First-principles data

Q: What does LDA give for calcium cadmium arsenide (Ca4CdAs) (P4/mmm)?
A: The atomic volume is 29.7 A^3/atom.

Q: What does GGA-PBEsol give for intermetallic MoPtCu (P-6m2)?
A: The atomic volume is 13.9 A^3/atom.

Task: estimate the GGA-PBEsol result for yttrium cobalt phosphide (YCoP2) (I-4m2).
Answer: atomic volume 16.0 A^3/atom

Q: What does GAM give for lithium osmium fluoride (LiOsF6) (P312)?
A: The atomic volume is 12.8 A^3/atom.